r2SCAN predicts that the (0001) surface of LiBeN (R-3m) has a surface energy γ of 0.36 J/m².
r²SCAN+rVV10 gives the (0001) surface of Cd2SbCl7 (#166) (different surface termination) a surface energy γ of 0.05 J/m².
r2SCAN gives the (001) surface of LaLu3Ir4 (#123) (different surface termination) a surface energy γ of 2.11 J/m².
r2SCAN predicts that the (0001) surface of BaNi12B6 (#166) (non-spin-polarized) has a surface energy γ of 2.16 J/m².
r²SCAN+rVV10 gives the (10-14) surface of KCoO2 (#166) (non-spin-polarized) a surface energy γ of 0.84 J/m².
r²SCAN+rVV10 gives the (100) surface of Ba3NPo (Pm-3m) a surface energy γ of 0.29 J/m².
r²SCAN+rVV10 gives the (101) surface of LaIrGe3 (#107) a surface energy γ of 1.41 J/m².
r²SCAN+rVV10 predicts that the (112) surface of BaPd2Sb2 (#139) has a surface energy γ of 0.81 J/m².